formula; system; theory; remark; result
amorphous Ga-Zn oxide (Ga:Zn = 5:1); "Ga atom (bonded to 6 O; to 5 O without the defect; 3.56 Å from the defect) at interstitial H (charge -1; as H on metal; nearest metals Ga at 1.5 Å, Ga at 2.0 Å, Ga at 3.2 Å, Zn at 3.3 Å and Ga at 3.6 Å)"; LAK on r²SCAN geometries; "such values missed their lab check; a learned potential made the glass; usually not the lowest form at this charge; includes a lasting rearrangement of the glass"; ⁷¹Ga quadrupole coupling C_Q (eQV_zz/h) 18.9 MHz
a-In–Ga–Zn–O with cation ratio In:Ga:Zn = 2:1:2; "Ga atom (bonded to 4 O; 3.66 Å from the defect) at an O vacancy (charge +2; the missing O was bonded to 3 In; nearest metals In at 2.2 Å, In at 2.9 Å, In at 3.0 Å, Zn at 3.1 Å and Ga at 3.6 Å)"; LAK on r²SCAN geometries; "such values missed their lab check; a learned potential made the glass"; ⁷¹Ga quadrupole coupling C_Q (eQV_zz/h) 21.0 MHz
a-In–Ga–Zn–O with cation ratio In:Ga:Zn = 4:1:1; "Ga atom (bonded to 4 O; 1.64 Å from the defect) at an O vacancy (charge +2; the missing O was bonded to 3 In and 1 Ga; nearest metals Ga at 1.6 Å, In at 2.1 Å, In at 2.5 Å, In at 2.8 Å and In at 3.3 Å)"; r2SCAN; "such values missed their lab check; a learned potential made the glass"; "⁷¹Ga quadrupole coupling C_Q (eQV_zz/h) 27.8 MHz; η (EFG) 0.69"
amorphous Ga2O3; "Ga atom (bonded to 5 O; 3.56 Å from the defect) at an O vacancy holding one H (charge +1; as H on metal; the missing O was bonded to 3 Ga; nearest metals Ga at 1.7 Å, Ga at 1.9 Å, Ga at 2.5 Å, Ga at 3.1 Å and Ga at 3.5 Å)"; HSE06 on r²SCAN geometries; "such values missed their lab check; a learned potential made the glass"; ⁷¹Ga quadrupole coupling C_Q (eQV_zz/h) -12.8 MHz
amorphous InGaZnO4; Ga atom (bonded to 5 O at 1.91 to 2.01 Å), melt-quench model no. 6, without defects; LAK on r²SCAN geometries; "such values missed their lab check; a learned potential made the glass"; ⁷¹Ga quadrupole coupling C_Q (eQV_zz/h) 22.3 MHz
amorphous In-Ga oxide (In:Ga = 1:2); "Ga atom (bonded to 4 O; 3.97 Å from the defect) at an O vacancy (charge +2; the missing O was bonded to 2 In and 2 Ga; nearest metals In at 2.1 Å, Ga at 2.4 Å, Ga at 2.5 Å, In at 2.5 Å and Ga at 3.6 Å)"; HSE06 on r²SCAN geometries; "such values missed their lab check; a learned potential made the glass"; ⁷¹Ga quadrupole coupling C_Q (eQV_zz/h) 19.4 MHz
amorphous indium-gallium oxide (1:1 In:Ga); "Ga atom (bonded to 4 O; to 5 O without the defect; 2.65 Å from the defect) at an O vacancy holding one H (charge -1; as H on metal; the missing O was bonded to 3 In and 1 Ga; nearest metals Ga at 1.7 Å, In at 1.8 Å, In at 2.5 Å, Ga at 3.6 Å and Ga at 3.7 Å)"; HSE06 on r²SCAN geometries; "such values missed their lab check; a learned potential made the glass; metals trap two of the electrons, and in HSE06 such forms are almost never as stable as charge +1"; ⁷¹Ga quadrupole coupling C_Q (eQV_zz/h) 27.2 MHz
a-In–Ga–Zn–O with cation ratio In:Ga:Zn = 1:1:2; "Ga atom (bonded to 4 O; 3.25 Å from the defect) at an O vacancy (charge 0; the missing O was bonded to 1 Ga and 2 Zn; nearest metals Ga at 1.5 Å, Zn at 1.6 Å, Zn at 1.7 Å, Zn at 3.2 Å and Ga at 3.3 Å)"; r2SCAN; "such values missed their lab check; a learned potential made the glass"; "⁷¹Ga quadrupole coupling C_Q (eQV_zz/h) 13.3 MHz; η (EFG) 0.69"
a-In–Ga–Zn–O with cation ratio In:Ga:Zn = 3:1:2; "Ga atom (neighbours O at 1.85, 1.89, 1.92, 2.06 and 2.30 Å; nearest metal Zn at 3.05 Å; 2.83 Å from the defect) at interstitial H (charge +1; as a hydroxyl; nearest metals Zn at 2.5 Å, In at 2.7 Å, Ga at 2.8 Å, Ga at 3.0 Å and In at 3.1 Å)"; r2SCAN; "such values missed their lab check; a learned potential made the glass; the structure isn't a minimum in HSE06"; "⁷¹Ga quadrupole coupling C_Q (eQV_zz/h) -26.6 MHz; η (EFG) 0.64"
a-In–Ga–Zn–O with cation ratio In:Ga:Zn = 1:3:2; "Ga atom (bonded to 4 O; 3.39 Å from the defect) at interstitial H (charge -1; as H on metal; nearest metals Zn at 1.7 Å, Zn at 1.7 Å, Zn at 2.4 Å, Zn at 3.1 Å and In at 3.1 Å)"; r2SCAN; "such values missed their lab check; a learned potential made the glass; usually not the lowest form at this charge; the sign means little, as η is near 1"; "⁷¹Ga quadrupole coupling C_Q (eQV_zz/h) 10.9 MHz; η (EFG) 0.95"
amorphous gallium-zinc oxide (1:1 Ga:Zn); "Ga atom (bonded to 4 O; 3.70 Å from the defect) at interstitial H (charge -1; as a hydroxyl; nearest metals Ga at 2.3 Å, Zn at 2.5 Å, Zn at 2.8 Å, Zn at 2.9 Å and Zn at 3.0 Å)"; HSE06 on r²SCAN geometries; "such values missed their lab check; a learned potential made the glass; metals trap two of the electrons, and in HSE06 such forms are almost never as stable as charge +1; includes a lasting rearrangement of the glass; the sign means little, as η is near 1"; ⁷¹Ga quadrupole coupling C_Q (eQV_zz/h) 20.9 MHz
a-In–Ga–Zn–O with cation ratio In:Ga:Zn = 1:2:1; "Ga atom (bonded to 4 O; 3.28 Å from the defect) at an O vacancy holding one H (charge -1; as H on metal; the missing O was bonded to 1 In, 2 Ga and 1 Zn; nearest metals Ga at 1.6 Å, In at 1.8 Å, Ga at 2.1 Å, Zn at 2.6 Å and Zn at 3.6 Å)"; r2SCAN; "such values missed their lab check; a learned potential made the glass; metals trap two of the electrons, and in HSE06 such forms are almost never as stable as charge +1"; "⁷¹Ga quadrupole coupling C_Q (eQV_zz/h) -10.0 MHz; η (EFG) 0.50"
amorphous In-Ga-Zn oxide (In:Ga:Zn = 2:1:1); "Ga atom (bonded to 4 O and 1 H; to 4 O without the defect; 1.71 Å from the defect) at an O vacancy holding one H (charge -1; as H on metal; the missing O was bonded to 2 Ga and 1 Zn; nearest metals Ga at 1.7 Å, Ga at 1.9 Å, Zn at 2.4 Å, Ga at 2.6 Å and Ga at 3.7 Å)"; HSE06 on r²SCAN geometries; "such values missed their lab check; a learned potential made the glass; the structure isn't a minimum in HSE06; metals trap two of the electrons, and in HSE06 such forms are almost never as stable as charge +1"; ⁷¹Ga quadrupole coupling C_Q (eQV_zz/h) -11.8 MHz
amorphous indium-gallium oxide (3:1 In:Ga); "Ga atom (bonded to 4 O; 3.40 Å from the defect) at an O vacancy holding one H (charge -1; as H on metal; the missing O was bonded to 3 In and 1 Ga; nearest metals Ga at 1.6 Å, In at 2.3 Å, In at 2.6 Å, In at 3.0 Å and In at 3.6 Å)"; r2SCAN; "such values missed their lab check; a learned potential made the glass; it may ionize in a larger cell; metals trap two of the electrons, and in HSE06 such forms are almost never as stable as charge +1"; "⁷¹Ga quadrupole coupling C_Q (eQV_zz/h) 10.9 MHz; η (EFG) 0.13"
amorphous gallium-zinc oxide (2:1 Ga:Zn); "Ga atom (bonded to 4 O; 3.98 Å from the defect) at interstitial H (charge +1; as a hydroxyl; nearest metals Ga at 2.2 Å, Ga at 2.3 Å, Ga at 2.6 Å, Ga at 2.8 Å and Ga at 3.4 Å)"; HSE06 on r²SCAN geometries; "such values missed their lab check; a learned potential made the glass"; ⁷¹Ga quadrupole coupling C_Q (eQV_zz/h) -11.2 MHz
a-In–Ga–Zn–O with cation ratio In:Ga:Zn = 2:3:1; "Ga atom (bonded to 4 O; to 5 O without the defect; 3.57 Å from the defect) at interstitial H (charge -1; as H on metal; nearest metals Ga at 1.5 Å, Ga at 1.9 Å, Ga at 3.1 Å, Ga at 3.6 Å and In at 3.8 Å)"; LAK on r²SCAN geometries; "such values missed their lab check; a learned potential made the glass; usually not the lowest form at this charge; includes a lasting rearrangement of the glass"; ⁷¹Ga quadrupole coupling C_Q (eQV_zz/h) -26.1 MHz